Relaxed structures from a DFT study of the aqueous cleavage of the Si-N bond of Si(CH2SiH3)(OH)2-NHSiH3 (a cluster model of SiCN) by HF with HCl; 3 further explicit waters, its parts already together

They can include metastable forms and fragments. Learned potentials proposed many of the starting structures.

The reactants' complex (1 C, 1 Cl, 1 F, 19 H, 1 N, 5 O and 3 Si atoms, singlet), relaxed in B3LYP-D4 in a continuum of water:
31
pbc="F F F"
O 0.437 -1.138 1.181
Si -0.419 -0.933 -0.179
O -1.951 -0.429 0.026
C -0.358 -2.436 -1.225
Si -0.923 -4.044 -0.426
N 0.411 0.448 -1.087
Si 0.22 0.603 -2.897
F 3.025 0.853 -0.023
Cl -2.447 1.791 2.101
O 0.333 0.767 3.064
O 1.929 2.342 1.502
O -0.347 2.908 0.096
H 0.429 -0.467 1.916
H -2.165 0.283 0.685
H -0.982 -2.275 -2.122
H 0.68 -2.584 -1.574
H -0.025 -4.413 0.696
H -2.306 -3.909 0.099
H -0.903 -5.136 -1.431
H 0.08 1.356 -0.667
H 0.726 1.943 -3.248
H -1.222 0.457 -3.171
H 1.02 -0.478 -3.499
H 1.426 0.437 -0.848
H -1.093 2.708 0.712
H 0.403 0.535 4.003
H -0.577 1.13 2.932
H 2.575 1.5 0.658
H 1.468 1.794 2.184
H 1.181 2.719 0.976
H -0.626 3.669 -0.436

The products' complex (1 C, 1 Cl, 1 F, 19 H, 1 N, 5 O and 3 Si atoms, singlet), relaxed in B3LYP-D4 in a continuum of water:
31
pbc="F F F"
O 2.569 -1.374 1.124
Si 1.842 -1.396 -0.333
O 1.336 0.081 -0.81
C 0.448 -2.585 -0.503
Si -0.327 -2.783 -2.202
N -1.334 0.896 -0.12
Si -2.872 0.501 -0.996
F 3.023 -1.883 -1.336
Cl 1.776 0.74 3.208
O -1.114 -0.204 2.441
O 2.033 2.29 0.525
O -0.393 3.555 0.067
H 2.025 1.91 1.439
H 1.705 0.91 -0.397
H -0.344 -2.269 0.2
H 0.792 -3.579 -0.167
H -0.833 -1.479 -2.703
H 0.665 -3.301 -3.178
H -1.469 -3.731 -2.143
H -1.142 1.926 -0.041
H -3.939 1.237 -0.292
H -2.699 0.956 -2.388
H -3.042 -0.96 -0.897
H 2.903 2.706 0.419
H -0.477 0.507 -0.565
H -1.735 0.145 3.098
H -0.225 0.095 2.748
H 2.298 -0.72 1.819
H -0.666 4.056 0.851
H 0.517 3.236 0.269
H -1.321 0.517 0.863

An intermediate (1 C, 1 Cl, 1 F, 19 H, 1 N, 5 O and 3 Si atoms, singlet), relaxed in B3LYP-D4 in a continuum of water:
31
pbc="F F F"
O -1.329 0.941 -0.697
Si 0.327 0.638 -0.796
O 1.203 0.496 0.622
C 1.156 0.219 -2.418
Si 2.972 -0.202 -2.234
N -0.265 -1.352 -0.583
Si -1.752 -1.86 -1.452
F 0.702 2.296 -0.88
Cl 0.591 -1.918 2.561
O -2.804 0.561 1.57
O -1.017 0.469 3.363
O 0.59 2.28 2.569
H -1.564 1.863 -0.885
H -1.781 0.492 2.656
H 1.091 1.093 -3.086
H 0.676 -0.625 -2.938
H 3.726 0.919 -1.616
H 3.149 -1.406 -1.378
H 3.586 -0.492 -3.557
H 0.529 -1.935 -0.875
H -2.914 -1.525 -0.608
H -1.799 -1.183 -2.762
H -1.681 -3.327 -1.654
H 1.339 2.451 3.161
H -0.376 1.248 3.126
H -3.29 -0.274 1.486
H -2.3 0.658 0.723
H -0.491 -0.376 3.172
H 1.136 -0.32 1.165
H 0.953 1.741 1.819
H -0.361 -1.57 0.424
